Simulation summary

W transport along the coincidence interface of Cu(111) with β-Si₃N₄(0001), 9:1 lattice match, 0° rotation, strains of -0.3% and -0.3% in Si₃N₄ by RPBE (remark: the same calculation in r2SCAN missed its lab check; an idealized interface) → total activation energy for diffusion along [1̄01] 1.73 eV, total activation energy for diffusion along [12̄1] 1.73 eV
intermediate of the gas-phase silylation Ta((CH3)3CN)(N(CH3)2)3 + SiHCl3 → Ta((CH3)3CN)(N(CH3)2)2(SiCl3) + HN(CH3)2, total spin 0, its only reacting bonds being the reactant-side Ta-N and the product-side H-N by r²SCAN-D4//ωB97X-D3(BJ) (remark: not checked against measurements) → 298 K enthalpy referenced to the isolated reactants 10.4 kJ/mol
interstitial zinc near the interface between amorphous HfO₂ and the underlying amorphous InGaZn₄O₇, 1.0 Å into the amorphous InGaZn4O7 from interface 2, bonded to 4 O at charge +2 by DFT-r2SCAN (remark: one site in one model; shallow levels aren't counted; includes a wider rearrangement of the stack; the defect moves or rebonds away from this site) → stable charge state q for any EF in the a-InGaZn₄O₇ gap 2 e
zinc-blende ZnS, sulfur-site phosphorus by DFT-HSE06 (remark: not checked against measurements) → 300 K emission peak width (FWHM) for capture of a CBM electron by the 0 charge state 0.39 eV
aluminum nitride, nitrogen-site carbon complexed with an aluminum monovacancy, spin magnetic moments of 0 and 1 μB in charge states -2 and -3, respectively, metastable in charge state -2 by DFT-HSE06 (remark: the pair isn't bound at some charges; such energies were too low in their lab check) → Eem for electron capture at q = -2 (vertical, if radiative) 1.84 eV, vertical photoionization energy for electron emission from charge state -3 3.11 eV, vertical PL energy, valence band hole captured by the defect at q = -3 2.48 eV, vertical photoionization energy for hole emission from charge state -2 3.75 eV
an α-In2Se3-type monolayer of Al2O3, uniform polarization reversal at fixed lattice, starting with the fourfold metal below and sixfold above, s is the path length over all atoms by r²SCAN+rVV10 (remark: not checked against measurements) → energy change from the starting configuration at s = 1.89 Å 22.9 meV per 5-atom cell
tantalum diboride [P6/mmm, no. 191], Cᵢ migration, highest-energy transition state of (001) in-plane migration, C neighboring 2 B by DFT-r2SCAN (remark: the real crystal is probably full of vacancies, unlike this ideal one; rough, from a coarse k-mesh) → Ω_rel 13.9 Å³
bare monoclinic HfO2(-111), band of the rock of CH3 bonded to N (mixed with the antisymmetric N-C stretch of CH3 bonded to N; the lower in wavenumber of 2 such; 3 modes per cell) at the reacting site after the step SiMe3(NMe2) → SiMe3* + NMe2*, 1.3 nm² cell by r²SCAN+rVV10 (remark: the product may have lower forms) → relative contribution of the named vibration to the band 73 %
vacancy-compensated Ag-doped Pca2₁ Hf₀.₅Zr₀.₅O₂, Ag on 6.25% of cation sites and vacancies on 4.69% of O sites, σ = 0, Hf₁₅Zr₁₅Ag₂O₆₁ SQS (one configuration), monodomain, direction 1 = longest axis, direction 3 = +P defined from the fluorite structure by DFT-HSE06 (remark: not checked against measurements) → elastic stiffness constant C44 69 GPa, elastic stiffness constant C55 60 GPa, elastic stiffness constant C66 81 GPa
amorphous mixed oxide of indium, gallium and zinc in the atomic proportions 4:1:1, In atom (bonded to 5 O at 2.06 to 2.31 Å) (the lower in coupling of 2 such), sample 5, generated by quenching, no defect introduced by DFT-r2SCAN (remark: such values missed their lab check, which had only other elements; a learned potential made the glass) → nuclear quadrupole interaction constant C_Q(¹¹⁵In) -227 MHz, asymmetry ηQ of the quadrupole coupling tensor 0.57
rock salt AlN with Li on 8.33% of the cation sites and Hf on 16.7% of the cation sites, stress-free, one quasi-random Al36Hf8Li4N48 cell by HSE06 on r²SCAN+rVV10 geometries (remark: this method missed its lab check) → calculated bandgap (counting any defect levels) 2.71 eV
tantalum [Im3̄m, no. 229], iron diffusing by the vacancy mechanism, on the Ta sublattice, in a pair with one Ta vacancy by PBEsol on r²SCAN geometries (remark: the same calculation in r2SCAN missed its lab check on differences between solutes) → diffusion activation energy at the equilibrium vacancy concentration 4.55 eV, extrinsic diffusion activation energy (fixed vacancy concentration) 1.27 eV